Computed values

compound & symmetry & case & method & remark & result \\
\hline
adsorbed H2 + adsorbed I → adsorbed HI + adsorbed H over Mo(111) & - & - & r2SCAN+rVV10//rev-vdW-DF2 & not checked against measurements & reaction energy for separately adsorbed reactants and products 1.62 eV \\
NaCl-type MgO with 1 Be substituted for Mg per 16 formula units & - & film orientation (001), biaxial strain -1%, space group Cm (No. 8), pseudocubic frame with a ≤ b & DFT (LDA) & the same calculation in r2SCAN+rVV10 missed its lab check; r2SCAN+rVV10 missed a lab check of how strain shifts anatase's soft mode & soft-mode frequency along the a axis 396 1/cm; frequency of the b-polarised soft phonon 396 1/cm; frequency of the soft mode polarized along c 365 1/cm; proportion of the ionic dielectric response along a arising from the soft phonon 0.11; soft-mode share of the b-axis lattice permittivity 0.11; soft-mode dielectric strength normalised to the sum over all polar phonons (E ∥ c) 0.21 \\
reduced-density amorphous InGaZnO4 (ρ = 5.53 g cm⁻³) & - & In atom (bonded to 6 O; 3.94 Å from the defect) at an O vacancy (charge 0; the missing O was bonded to 4 In; nearest metals In at 2.0 Å, In at 2.1 Å, In at 2.5 Å, In at 2.5 Å and Ga at 3.5 Å) & DFT (r2SCAN) & such values missed their lab check, which had only other elements; a learned potential made the glass & ¹¹⁵In nuclear quadrupole coupling constant (C_Q) 149 MHz; quadrupolar asymmetry 0.43 \\
an O vacancy near the interface of amorphous Al2O3 on bixbyite In2O3(001) & - & 1.2 Å into the amorphous Al2O3 from interface 1, total charge 0, reaction: the O vacancy + H2 → 2 H on its cations & HSE06 + transition-state theory with a kT/h prefactor & one path at one site in one model; an end point may not be fully relaxed; more than one step, with one saddle converged; not checked against measurements & zero-point-corrected log10 of the reverse reaction rate in s⁻¹ at 125 °C -1.2; zero-point-corrected log10 of the reverse reaction rate in s⁻¹ at 400 °C 4.8 \\
gaseous cyclo[C(O)CH2CHCHCHCHCHCH] & - & 10 Pa diluted in 100 Pa N2 & unimolecular rate theory on CCSD(T)//PBE0-D3(BJ) & the same calculation in ωB97M-V missed its lab check on main-group rates; faster routes may be missing; a species has a lower, rearranged form & common logarithm of the upper bound to the total one-step unimolecular thermal decomposition rate in s⁻¹ at 100 °C -34.8; common logarithm of the upper bound to the total one-step unimolecular thermal decomposition rate in s⁻¹ at 200 °C -24.0; common logarithm of the upper bound to the total one-step unimolecular thermal decomposition rate in s⁻¹ at 300 °C -16.9; common logarithm of the upper bound to the total one-step unimolecular thermal decomposition rate in s⁻¹ at 400 °C -11.9; lower-limit temperature for total one-step unimolecular decomposition at 0.01 s⁻¹ 755 °C \\
Zn in place of one Si atom 3.0 Å below the Co/Si-terminated CoSi(100) surface & - & - & rev-vdW-DF2 & this method missed its lab check on pure metals & segregation energy ΔE_seg referenced to a like site 4.4 Å beneath the surface (negative values favour this site) 0.03 eV \\
isolated system of one neutral arsenic atom and one neutral platinum atom & - & lowest electronic state obtained, classical binary collision, repulsive part of the potential only, energy in the centre-of-mass frame & scalar-relativistic CCSD(T) & not checked against measurements & MTCS at 100 eV 4.73 Å²; MTCS at 300 eV 3.13 Å²; MTCS at 1000 eV 1.77 Å²; MTCS at 3000 eV 0.984 Å² \\
isolated system of one neutral scandium atom and one neutral rubidium atom & - & energies in the center-of-mass system, collision at zero impact parameter, lowest state found & scalar-relativistic ωB97M-V & not checked against measurements & minimum interatomic separation R_min in a collision at 1 eV 2.480 Å; minimum interatomic separation R_min in a collision at 3 eV 2.105 Å; minimum interatomic separation R_min in a collision at 10 eV 1.741 Å; minimum interatomic separation R_min in a collision at 30 eV 1.420 Å; minimum interatomic separation R_min in a collision at 100 eV 1.084 Å; minimum interatomic separation R_min in a collision at 300 eV 0.815 Å \\
non-crystalline In–Ga–Zn oxide with [In]:[Ga]:[Zn] = 4:2:3 & - & Zn atom (with a share of the trapped electrons; neighbours O at 1.91, 1.91 and 2.11 Å; nearest metal In at 2.70 Å; 3.77 Å from the defect) at interstitial H (charge -1; as a hydroxyl; nearest metals In at 2.4 Å, In at 2.5 Å, Ga at 2.9 Å, Ga at 2.9 Å and In at 3.1 Å) & DFT (r2SCAN) & not checked against measurements; a learned potential made the glass; it may ionize in a larger cell; metals trap two of the electrons, and in HSE06 such forms are almost never as stable as charge +1; includes a lasting rearrangement of the glass; without the cell's charged background, about 0.2 eV higher per unit of positive charge; with the core hole its sign may differ & initial-state chemical shift of the Zn 1s binding energy from its mean in the defect-free film 0.37 eV; Zn 1s binding energy shift without final-state effects, relative to the same atom in the absence of the defect 0.73 eV \\
thermal ALD of rhodium films on Rh(211) from Rh(CH2CHCH2)(CO)2, with HCOOH as the second reactant & - & doses: 10 Pa for 2 s then 100 Pa for 10 s, with 5 s purges & a mean-field microkinetic model on optB88-vdW//rev-vdW-DF2 (worse than guessing on published processes) & this model missed its lab check; every site acts as a step edge in the model; the precursor already loosens a ligand as it lands; the model has no sink for the precursor's carbon, so any that stays limits growth; self-limited growth, with solid C favoured & net growth per cycle of rhodium at a deposition temperature of 200 °C 0.15 atoms/nm²; net growth per cycle of rhodium at a deposition temperature of 300 °C 16 atoms/nm² \\
second transition state in the aqueous oxidation of the Si-Si bond of Si(GeH3)(SiH3)(OH)-SiH3 (a cluster model of SiGe) by H2O2 & - & 3 further explicit waters, etchant at 1 mol/L, multistep oxidation; at this point: Si-O forms, Si-Si breaks, O-O breaks and 2 H transfers & ωB97M-V/SMD//B3LYP-D4 & - & Si-Si WBO (bond to leaving group) 0.73; charge of the central Si in Knizia's intrinsic atomic orbital scheme 0.81 e; intrinsic atomic orbital (IAO) charge of the departing silicon 0.34 e \\
NbRh3 & P63/mmc & r2SCAN structure & r2SCAN + spin-orbit coupling + Boltzmann transport with a constant mean free path & the same calculation in r2SCAN missed its lab check; may not be converged & effective carrier density derived from the magnitude of the averaged Hall coefficient at 295 K 4.96 ×10²² cm⁻³; μ_H(295 K) per nm of mean free path 1.35 cm² V⁻¹ s⁻¹ \\
cubic AsB & F-43m & γ-line for a rigid shift of 1/2[1-10] on the (111) plane, shuffle set, 2% biaxial tensile strain in the slip plane & DFT (r2SCAN) & not checked against measurements & unstable stacking-fault energy, relaxed only along the normal 3095 mJ/m²; position of the unstable stacking fault as a fraction of the slip vector (normal relaxation only) 0.5; theoretical shear strength from the maximum slope of the γ-surface slip path, with relaxation only perpendicular to the slip plane 31.05 GPa \\
bare α-Al2O3(0001) & - & surface Al atom (bonded to 3 O, and to N of the adsorbate; 0.3 Å above the adsorbate-free surface's top heavy atom) beside intact adsorbed pyridine, coverage 0.73 per nm² & r2SCAN on r2SCAN+rVV10 geometries & - & Bader atomic charge q(Al) in the electronic ground state 2.47 e; atoms-in-molecules (AIM) charge on Al with the core vacancy present and its charge counted 2.95 e \\
OH⁻ attack on Si(SiH3)(OH)2-H (a cluster representing silicon) with Si–H cleavage in water & - & explicit solvation by 3 further H2O, 1 mol dm⁻³ etchant, by an associative mechanism & LC-ωPBE-D3(BJ)/SMD//B3LYP-D4 & this method missed its lab check & complexation free energy at 25 °C (reactant complex minus separated reactants) -4.0 kJ/mol; Gibbs energy of activation Δ‡G for TS1 measured from the isolated reactants (formation of the Si-O bond, 25 °C) 41.5 kJ/mol; ΔG for forming the first intermediate, an adduct, from the separate reactants at 25 °C 19.7 kJ/mol; ΔG of TS2 vs. separated reactants (Si–H cleavage, 25 °C) 38.7 kJ/mol; ΔG(separated reactants → Int2) at 25 °C, with the bond cleaved and a new substituent on the central atom 11.5 kJ/mol; ΔG‡ for H transfer via TS3 measured from the separated reactants at 25 °C 18.1 kJ/mol \\
wurtzite GaN with B on 12.5% of the cation sites & - & stress-free, one quasi-random Ga42B6N48 cell, single domain & hybrid DFT (HSE06) & not checked against measurements; functionals disagree widely & piezoelectric tensor component e33 0.38 C/m2 \\